Ca2TaN3 (calcium tantalum nitride) (space group C2/m, No. 12), gap: HSE06, wavelength: 589, thickness: 500
functional: r²SCAN with independent particles and HSE06's gap
electronic permittivity by independent particles: 7.57

Cl4Mg2Te2W (space group P3m1, No. 156)
functional: r²SCAN+rVV10 with independent particles and HSE06's gap
electronic permittivity by independent particles: 6.90
spread of the onset of absorption between polarisations: 1.28 eV
limiting solar efficiency of a film 500 nm thick: 33.5 %
absorption coefficient at 589 nm: 5.78 per μm

Hg2Ti2O(PO4)2 (space group I4/m)
functional: an independent-particle absorption spectrum (r²SCAN+rVV10, shifted to HSE06's gap)
electronic permittivity by independent particles: 5.14
long-wave birefringence by independent particles: 0.731
long-wave refractive index by independent particles: 2.27
spread of the onset of absorption between polarisations: 0.01 eV
theoretical height of the onset of absorption above the band gap: 0.05 eV

CsLuO2 (cesium lutetium oxide) (space group I-42d, No. 122), gap: HSE06, wavelength: 589, thickness: 500
functional: r²SCAN with independent particles and HSE06's gap
electronic permittivity by independent particles: 3.17

GeTe (space group Pnma, No. 62)
functional: r²SCAN+rVV10 with independent particles and r²SCAN+rVV10's gap
electronic permittivity by independent particles: 19.07
spread of the onset of absorption between polarisations: 0.09 eV
expt.: GeTe (R3m): electronic permittivity = 37 (crystalline, degenerate p-type)

LiIn3P2S2 (space group P-4m2)
functional: r²SCAN+rVV10 with independent particles and r²SCAN+rVV10's gap
electronic permittivity by independent particles: 7.39
spread of the onset of absorption between polarisations: 0.20 eV

Rb3PdC2F (space group P4/mmm)
functional: r²SCAN+rVV10 with independent particles and HSE06's gap
electronic permittivity by independent particles: 4.48
spread of the onset of absorption between polarisations: 0.82 eV
limiting solar efficiency of a film 500 nm thick: 17.1 %

SrZnO2 (strontium zinc oxide) (space group Pnma, No. 62)
functional: r²SCAN with independent particles and HSE06's gap
electronic permittivity by independent particles: 3.60
Abbe number: 30.8
spread of the onset of absorption between polarisations: 0.27 eV
absorption coefficient at 589 nm: 0.00 per μm